Calculated properties

Li2SnTeO6 (space group Pnn2) | r²SCAN+rVV10 | energy of formation: -1.8 eV per atom
Li7Cd5GaGe3O16 (space group P1) | r2SCAN | net moment: 0.0 μB per atom
uranium chromium carbide (UCr4C4) (space group I4/m) | PBEsol | net moment: 0.0 μB per atom
Ag-Au-Al compound Ag5Au4Al (space group P4/m), (2 1 1) surface plane, slab: large | r2SCAN | adsorption energy of H2O by r2SCAN: -0.56 eV | adsorption energy of NH3 by r2SCAN: -0.85 eV | adsorption energy of H2O less that of NH3 by r2SCAN: 0.29 eV
Nb2CBi2 (space group P-3m1) | r2SCAN | bulk modulus: 38 GPa
Cs12Ag5BiCuTa5Te24 (space group F222) | r2SCAN | energy of formation: -0.8 eV per atom
cesium magnesium germanide (Cs6MgGe8) (space group Pa-3) | r2SCAN | shear modulus: 5 GPa | Young's modulus: 14 GPa
MoO3 (space group P2/c) | HSE06 | computed band gap: 3.1 eV [observed: MoO3 (Pnma): band gap 2.9 eV]